First-principles data

Crystal & Symmetry & Method & Superconducting temperature by anisotropic Eliashberg theory [K] \\
\hline
Zr₉TiIn₂ & P4/mmm, no. 123 & anisotropic Eliashberg theory in PBEsol & 4.1 \\
Lu3SeS2 & P-3m1 & anisotropic Eliashberg theory in PBEsol & 3.7 \\
BaPd₃Ge & Imma, no. 74 & anisotropic Eliashberg theory in PBEsol & 0.1 \\
Zr₂Te₃ & R3̄, no. 148 & anisotropic Eliashberg theory in PBEsol & 0.6 \\
BaPd₂In₃ & Cmcm, no. 63 & anisotropic Eliashberg theory in PBEsol & 0.3 \\
CdI2-type ZrTe₂ & - & anisotropic Eliashberg theory in PBEsol & 0.3 \\
cubic BaNbO₃ & - & anisotropic Eliashberg theory in PBEsol & 0.0 \\
InSb₄Te₇ & P3̄m1, no. 164 & anisotropic Eliashberg theory in PBEsol & 1.4 \\